r²SCAN+rVV10 predicts that TiSi2(010) (Cmcm) on top of Si2N2O(110) (remark: this method failed a lab check: work of separation) has a work of separation of 2.66 J/m². r²SCAN+rVV10 gives Nb5Si3(101) on top of WN(0001) a work of separation of 5.97 J/m², a shortest distance across of 2.52 Å and a contact potential of -1.35 eV. r²SCAN+rVV10 predicts that the Cr(110)/BN(0001) (layered boron nitride type) interface (remark: this method failed its lab check) has a work of separation of 0.29 J/m², a work of adhesion (at most twice the metal's surface energy) of 0.29 J/m² and a contact angle of 155 degrees. r²SCAN+rVV10 predicts that TeO2(110) on top of Sb2Te3(0001) has a work of separation of 0.19 J/m², a shortest distance across of 3.22 Å and an interface dipole of -0.02 eV. r²SCAN+rVV10 gives the Ru(0001)/lithiophosphate-structured Li3PO4(110) interface (remark: this method failed a lab check: a work of adhesion's change between two substrates) a work of separation of 0.76 J/m², a work of adhesion (at most twice the metal's surface energy) of 0.76 J/m² and a contact angle of 140 degrees. r²SCAN+rVV10 gives tetragonal ZrO2(001) on top of BeS(110) a work of separation of 0.66 J/m², a shortest distance across of 1.60 Å and an interface dipole of -0.45 eV. r²SCAN+rVV10 gives Cu2ZnSnSe4(100) on top of SrCN2(01-12) a work of separation of 0.22 J/m², a shortest distance across of 2.86 Å and an interface dipole of 0.53 eV. r²SCAN+rVV10 predicts that Al3Sc(111) on ZrO2-ended BaZrO3(001) (cubic perovskite structure) (remark: this method failed its lab check) has a work of separation of 1.16 J/m², a work of adhesion (at most twice the metal's surface energy) of 1.16 J/m² and a contact angle of 103 degrees. r²SCAN+rVV10 predicts that Pnnm Pd2B(110) on P-3m1 SrMg2N2(0001) (remark: this method failed a lab check: work of separation) has a work of separation of 1.72 J/m². r²SCAN+rVV10 gives VB2(10-11) on top of NiSi(001) a work of separation of 2.90 J/m², a shortest distance across of 2.04 Å and a contact potential of 0.11 eV. r²SCAN+rVV10 predicts that I41/amd YSi2(101) on P-1 HfZrO4(110) [baddeleyite (110)] (remark: this method failed a lab check: work of separation) has a work of separation of 1.51 J/m². r²SCAN+rVV10 gives K(110) on Ti-ended Ti2SnC(0001) (211 MAX structure) a work of separation of 1.13 J/m², a work of adhesion (at most twice the metal's surface energy) of 0.26 J/m², a contact angle of 0 degrees and a spacing of 3.33 Å. r²SCAN+rVV10 gives AgI(110) on top of HgCdTe2(112) [zincblende (110)], fit 3 a work of separation of 0.50 J/m², a shortest distance across of 2.72 Å and an interface dipole of 0.60 eV. r²SCAN+rVV10 gives cubic LaAlO3(110) on top of InP(110) a work of separation of 0.55 J/m², a shortest distance across of 2.15 Å and an interface dipole of -0.21 eV. r²SCAN+rVV10 predicts that NbSb2(20-1) on top of Cu(110) has a work of separation of 2.26 J/m², a shortest distance across of 2.47 Å and a contact potential of 0.28 eV. r²SCAN+rVV10 predicts that TbAs(100) on top of TiSi2(010) (Fddd) has a work of separation of 1.63 J/m², a shortest distance across of 2.39 Å and a contact potential of -0.42 eV. r²SCAN+rVV10 predicts that NiAl(110) on top of Bi2O2Te(103) (remark: this method failed a lab check: work of separation) has a work of separation of 1.38 J/m². r²SCAN+rVV10 predicts that Cr(111) on top of CaCd2Sb2(0001) (remark: this method failed a lab check: work of separation) has a work of separation of 2.02 J/m². r²SCAN+rVV10 gives Ni3S2(10-11) on top of ZrIr3(100) a work of separation of 3.48 J/m², a shortest distance across of 2.30 Å and a contact potential of -0.08 eV. r²SCAN+rVV10 predicts that ZnGeAs2(110) on top of SrF2(110) has a work of separation of 0.62 J/m², a shortest distance across of 1.95 Å and an interface dipole of 2.28 eV. r²SCAN+rVV10 gives Amm2 BaTiO3(100) on Pnma CaSnO3(010) a work of separation of 2.68 J/m² and a shortest distance across of 1.95 Å. r²SCAN+rVV10 gives the Ru(0001)/orthorhombic perovskite-structured SrSnO3(001) interface (remark: the interface didn't stay intact; this method failed a lab check: a work of adhesion's change between two substrates) a work of separation of 2.25 J/m², a work of adhesion (at most twice the metal's surface energy) of 2.25 J/m² and a contact angle of 108 degrees. r²SCAN+rVV10 gives InPO4(011) on top of Rh2O3(100) a work of separation of 1.54 J/m², a shortest distance across of 2.05 Å and an interface dipole of 1.49 eV. r²SCAN+rVV10 gives CoPt(100) on top of Ta3N5(001) (remark: this method failed a lab check: work of separation) a work of separation of 2.76 J/m².